Calculated properties

formula & symmetry & case & theory & remark & result \\
\hline
orthorhombic HfIn & Pnma, orthorhombic & - & LAK & - & DOS within ~0.4 eV of E$_{F}$ 0.544 states/eV per atom \\
HfTaZr2Nb2N6 & P3m1 & 1 + 1 superlattice & PBE & - & DOS within ~0.4 eV of E$_{F}$ 0.388 states/eV per atom \\
MoWN2 & P3m1 & 2 + 2 superlattice & r2SCAN & - & DOS within ~0.4 eV of E$_{F}$ 0.343 states/eV per atom \\
α-MoSi2 & I4/mmm & - & LDA & - & DOS within ~0.4 eV of E$_{F}$ 0.124 states/eV per atom \\
orthorhombic ordered Ta$_{0.5}$Nb$_{0.5}$As$_{0.5}$P$_{0.5}$ & Imm2, orthorhombic & m/n superlattice, m = 1, n = 1 & rSCAN & - & DOS within ~0.4 eV of E$_{F}$ 0.202 states/eV per atom \\
orthorhombic LaThZn$_{4}$ & Pmmm, orthorhombic & m/n superlattice, m = 1, n = 1 & r2SCAN+SOC & - & DOS within ~0.4 eV of E$_{F}$ 0.848 states/eV per atom \\
Hf2Zr2H7O & Cmm2 & 1 + 1 superlattice & AM05 & doubtful & DOS within ~0.4 eV of E$_{F}$ 0.288 states/eV per atom \\
Zr2Ta2C2PN & P4/mmm & 2:2 superlattice & optB88-vdW & - & DOS within ~0.4 eV of E$_{F}$ 0.343 states/eV per atom \\
cubic Au & Fm$\bar{3}$m, cubic & - & PBEsol & - & DOS within ~0.4 eV of E$_{F}$ 0.284 states/eV per atom \\
monoclinic AgAsAuNa & C2/m, monoclinic & m/n superlattice, m = 2, n = 2 & PBE & doubtful & DOS within ~0.4 eV of E$_{F}$ 0.137 states/eV per atom \\
orthorhombic AgCu$_{3}$Ni$_{2}$Sn$_{2}$ & Pmm2, orthorhombic & - & PBEsol & - & DOS within ~0.4 eV of E$_{F}$ 0.475 states/eV per atom \\
monoclinic CoCuGe$_{2}$Ni & Pm, monoclinic & m/n superlattice, m = 4, n = 4 & r2SCAN & - & DOS within ~0.4 eV of E$_{F}$ 0.516 states/eV per atom \\
La2Pt2SiGe & Imm2 & 1 + 1 superlattice & PBE & - & DOS within ~0.4 eV of E$_{F}$ 0.663 states/eV per atom \\
orthorhombic ordered Hf$_{0.5}$Zr$_{0.5}$V$_{2}$ & Pmma, orthorhombic & m/n superlattice, m = 2, n = 2 & PBEsol & doubtful: it relaxed to a cell whose proportions differ from the given one's by over 8% & DOS within ~0.4 eV of E$_{F}$ 1.833 states/eV per atom \\
tetragonal ordered Ta$_{2}$Mo$_{0.5}$W$_{0.5}$Co & P4/mmm, tetragonal & m/n superlattice, m = 1, n = 1 & PBE & - & DOS within ~0.4 eV of E$_{F}$ 0.675 states/eV per atom; near-E$_{F}$ spin polarization 27.16 %; maximum site-projected spin moment 1.086 μB \\
orthorhombic Ge$_{2}$PtTi & Pmn2$_{1}$, orthorhombic & - & WC & - & DOS within ~0.4 eV of E$_{F}$ 0.457 states/eV per atom \\